With DFT-r2SCAN, we obtain for tetragonal B1 Ru2 Sr1 Zn2 (space group P4/mmm) an ω_p of 3.09 eV, a Fermi-surface rms average of v_F of 3.05 ×10⁵ m/s, a ρλ of 17.7 ×10⁻¹⁶ Ω m², a smallest principal plasma frequency of 2.99 eV, an ω_p,max of 3.28 eV and a ρλ product along the best axis of 17.2 ×10⁻¹⁶ Ω m².
With DFT-r2SCAN, we obtain for Ti4NiZn (space group P4/mmm) a σ_abs/V for a small spherical nanoparticle in water at λ = 400–700 nm of 15 μm²/μm³ and a σ_abs/V for a small spherical nanoparticle in water at λ = 700–1350 nm of 4.2 μm²/μm³.